DFT results

ferroelectric orthorhombic (Pca2_1) Hf$_{0.5}$Zr$_{0.5}$O$_{2}$(111) sandwiched between short-circuited Rh(111) electrodes (6 cation planes thick, ordered alloy, fcc Rh strained to fit the film, abrupt single-domain model, polarization counted from cubic fluorite, with 1/2 O removed and 1/2 N added for each outermost cation at its top interface, polarized away from the top interface, at the interface that the polarization points toward) was studied in r²SCAN+rVV10 (remark: not checked against measurements), where its areal density of contacts from the film's Hf to the electrode's Rh equals 13.3 per nm², its shortest length of contacts from the film's Hf to the electrode's Rh equals 2.88 Å and its mean length of contacts from the film's Hf to the electrode's Rh equals 3.23 Å.